{"compound": "magnesium germanium nitride", "space_group": "P3m1", "method": "DFT-LDA", "bulk modulus B [GPa]": 138}
{"compound": "Ge5Si", "space_group": "Imm2", "system": "-0.75% biaxial strain in the (001) plane", "method": "DFT (PBEsol)", "strain energy Es [meV/atom]": 1.074, "⟨σ∥⟩ (tension positive) [GPa]": -1.041}
{"compound": "InVO4", "space_group": "P-421m", "method": "DFT-LDA", "calculated band gap [eV]": 0.82}
{"compound": "Nb2W5", "space_group": "C2/m", "system": "+2% uniaxial strain along [100], other dimensions held", "method": "DFT (PBEsol)", "mean density of states in a window of roughly ±0.2 eV centred on EF [states/eV per atom]": 0.433, "strain energy Es [meV/atom]": 8.319, "uniaxial stress (tension positive) [GPa]": 8.117}
{"compound": "Ge5C3", "space_group": "P-43m", "method": "DFT (PBEsol)", "lowest ω_opt(Γ) (< 0 if imaginary) [cm^-1]": 139.3}
{"compound": "caesium hexafluorobismuthate", "space_group": "R-3", "method": "DFT (PBE)", "remark": "doubtful: the differences between the cells may be largely numerical noise or rounding", "CBM effective mass [m₀]": 1.34}
{"compound": "HfVSe4", "space_group": "P-3m1", "method": "PBE+D3(BJ)", "ΔHf [eV atom⁻¹]": -0.96}
{"compound": "CuCoPtNi", "space_group": "Pmmm", "method": "PET-OMat-S (machine-learned potential)", "bulk modulus B [GPa]": 172}
{"compound": "TiSn3S4Se4", "space_group": "Cm", "system": "-1.5% uniaxial strain along [100]", "method": "r2SCAN meta-GGA", "mean atomic volume [Å³/atom]": 24.6}
{"compound": "ordered Ge0.5Si0.5N", "space_group": "R3m", "system": "-1% biaxial strain in the (0001) plane", "method": "r²SCAN+D3(BJ)", "calculated band gap [eV]": 1.92}
{"compound": "tungstia", "space_group": "Pm-3m", "system": "+1.6% biaxial strain in the (111) plane", "method": "DFT (PBEsol)", "calculated band gap [eV]": 0.55, "lab value": "unstrained WO3 (phase not stated): band gap = 2.8 eV (indirect, approximate)"}
{"compound": "In3GaP2As2", "space_group": "P-4m2", "method": "DFT (PBEsol)", "Debye temperature from elastic wave velocities [K]": 282.1}
{"compound": "ordered Sn0.0625Ge0.1875Si0.75", "space_group": "Cm", "system": "+2.4% biaxial strain in the (100) plane, other dimensions held", "method": "HSE06@PBE", "calculated band gap [eV]": 0.91}
{"compound": "YbSnWO6", "space_group": "P4mm", "method": "DFT (PBE)", "mean density of states in a window of roughly ±0.2 eV centred on EF [states/eV per atom]": 0.648}
{"compound": "CdZnW2O8", "space_group": "P2", "system": "-3% biaxial strain in the (001) plane, other dimensions held", "method": "DFT (PBEsol)", "remark": "doubtful", "CBM effective mass [m₀]": 2.34}
{"compound": "CaLi9Co2", "space_group": "P6/mmm", "method": "DFT (PBEsol)", "mean atomic volume [Å³/atom]": 17.2}